rhombohedral ordered In0.5Ga0.5P0.25As0.75 (R3m, No. 160) (at 4 GPa) was studied in DFT-PBEsol (remark: doubtful: the gap is so narrow that the bands may be crossed or inverted), where its calculated smallest direct gap equals 0.038 eV.
rhombohedral CsBrCl2 (R-3m, No. 166) was studied in PBE0, where its calculated smallest direct gap equals 4.823 eV.